According to r2SCAN on r2SCAN+rVV10 geometries, a surface Si atom (bonded to Cl and 2 Si, and to C of the adsorbate; 1.8 Å below the adsorbate-free surface's top heavy atom) beside reacted EtCOOH (inserted into a surface Si-Si bond) on Si(100)-(2×1), with one Cl on each dimer atom (coverage 0.85 per nm²) (remark: other products may be lower) has a Bader charge of Si (ground state) of 1.28 e and a Bader charge of Si (with the core hole, counting its charge) of 0.18 e.
At the r2SCAN level, Y on the Si site in zinc-blende Si0.5Ge0.5 (an ordered alloy, charge -1) (remark: leaves out electrons in basins with no nucleus) shows a Bader charge of Si (mean over 5 atoms 4.6 Å from the defect's centre) of 0.34 e and a Bader charge of Si (mean over 2 atoms 6.2 Å from the defect's centre) of 0.35 e.